molybdenum (Mo) (#229), randomly distributed substitutional As on Mo sites, 3.0 defects per 100 lattice sites, static lattice, directionally averaged
functional: r2SCAN + Kubo-Greenwood on PBEsol geometries
residual resistivity: 24.5 μΩ cm
residual resistivity per defect concentration: 8.2 μΩ cm per % of sites